Task: estimate the r2SCAN result for Hf3SnO8 (P2).
Answer: lattice thermal conductivity along the a axis at room temperature from the Boltzmann transport equation with r2SCAN 13.00 W m⁻¹ K⁻¹, κL along b at room temperature (r2SCAN, phonon BTE) 8.48 W m⁻¹ K⁻¹, c-axis lattice thermal conductivity at room temperature from the Boltzmann transport equation with r2SCAN 12.73 W m⁻¹ K⁻¹, κ-weighted median phonon MFP (r2SCAN, BTE, 300 K) 58.3 nm, average LTC at room temperature excluding isotope scattering, from r2SCAN Boltzmann transport calculations 11.48 W m⁻¹ K⁻¹ and four-phonon scattering rate of heat-carrying phonons normalized to their total rate at room temperature (Boltzmann equation, r2SCAN functional) 3.0 %

Task: estimate the r2SCAN0 result for scheelite lithium lutetium fluoride.
Answer: V/N 11.3 A^3/atom

Task: estimate the HSE06 result for CaBr₄ (P1̄, No. 2).
Answer: calculated bandgap energy 2.99 eV

Q: What does r2SCAN give for a Zn₄CaSe₅(101̄0) slab (P3m1, No. 156)?
A: The surface energy per unit area is 0.36 J m⁻².

Q: What does r2SCAN, for the best-conducting or the mean polarisation give for Al₅RhPa (P4/mmm, No. 123) (remark: above a zero of ε1 at 1.28 eV that is too damped to count)?
A: The lowest plasmon energy (best-conducting or mean polarization) is 16.60 eV.

Task: estimate the PBEsol result for Hg₂Th₃C (Pmmn, No. 59).
Answer: magnetic moment per atom 0.00 Bohr magnetons per atom

Q: What does r2SCAN give for a Ti₄Sr₃BaO₁₂(110) slab (I4mm, No. 107)?
A: The surface energy per unit area is 1.30 J m⁻².

Q: What does an independent-particle absorption spectrum (r2SCAN+U+rVV10) give for MoBr₂Cl₃ (P1̄, No. 2)?
A: The maximum theoretical power conversion efficiency (PCE) of a solar absorber layer 30 nm thick is 5.5 %.